Simulation summary

MgFeV4O12 (space group P2/m) by r2SCAN+U => bulk modulus B$_0$ 59 GPa
SnFeNiMgSe$_4$ (space group Pc) by r2SCAN+rVV10 => volume 21.6 Å³/atom
HgC$_6$As (space group P3) by r2SCAN+rVV10 => volumetric mass density 5.60 g/cc, cohesion energy 6.20 eV atom⁻¹, density of states at the Fermi energy 0.069 per eV per atom
TaY$_2$O$_5$ (space group Cm) by r²SCAN => volume 13.7 Å³/atom
InZn$_2$O$_4$ (space group P$\bar{1}$) by r²SCAN => heat of formation -1.54 eV atom⁻¹
Al$_4$MoC$_3$ (space group P3m1) by r²SCAN => heat of formation -0.15 eV atom⁻¹
IrSc$_2$SrO$_6$ (space group Pmc2$_1$) by r²SCAN => magnetic moment 0.00 μB/atom
Sn$_2$ZrO$_6$ (space group P2$_1$/c) by r2SCAN+rVV10 => magnetic moment 0.00 μB/atom
RuAuO$_2$ (space group C2/m) by r²SCAN => site magnetic moment (max.) 0.77 μB, volume magnetization μ$_{0M}$ 0.00 T, magnitude of the spin polarization at the Fermi level 0.00 %
TcNiO$_3$ (space group R$\bar{3}$) by HSE => calculated electronic band gap 3.11 eV
InNb3O6 (space group P-421m) by r²SCAN => volumetric mass density 6.03 g/cc, energy relative to the most stable decomposition products 71 meV/atom, cohesion energy 6.32 eV atom⁻¹, density of states at the Fermi energy 0.31 per eV per atom
HfTc4C5 (space group P63/mmc) by r²SCAN => volume 10.3 Å³/atom
ordered Cs$_{0.875}$Li$_{0.125}$Sn (space group Pa$\bar{3}$), (2 1 0) face by r²SCAN => ionization potential (IP) 2.05 eV
Tl2MoO6 (space group P-1) by r²SCAN => volumetric mass density 8.22 g/cc, energy relative to the most stable decomposition products 33 meV/atom, cohesion energy 4.31 eV atom⁻¹
BiCr2O5 (space group P21/c) by r²SCAN => bulk modulus B$_0$ 142 GPa
Ru$_3$Tc (space group P6$_3$/mmc) by r²SCAN => volumetric mass density 12.21 g/cc, energy relative to the most stable decomposition products -20 meV/atom, cohesion energy 6.36 eV atom⁻¹, density of states at the Fermi energy 0.73 per eV per atom
ThC (space group P63/mmc) by r²SCAN => shear modulus G 62 GPa, elastic modulus (E) 163 GPa
SnMoO4 (space group C2/c) by r²SCAN => heat of formation -1.85 eV atom⁻¹
Au$_2$CuO$_4$ (space group Fddd) by r²SCAN => site magnetic moment (max.) 0.58 μB, volume magnetization μ$_{0M}$ 0.00 T, ferromagnetic stabilization energy relative to the lowest competing magnetic order -20 meV per magnetic atom
InCoCuO$_4$ (space group P$\bar{1}$) by r2SCAN+U => heat of formation -1.19 eV atom⁻¹
rhombohedral double perovskite OsCrSr$_2$O$_6$, element: Cr by r2SCAN+U+V (U and V by linear response) => r2SCAN+U+V max. site moment 2.41 μB
NbFeCuO$_6$ (space group P$\bar{1}$) by r2SCAN+U => volume 13.5 Å³/atom
ScPtZn2 (space group P4/mmm) by r²SCAN => shear modulus G 45.7 GPa, elastic modulus (E) 122 GPa
CoWB (space group Pnma), (0 0 1) face, non-spin-polarized by r²SCAN => workfunction 4.68 eV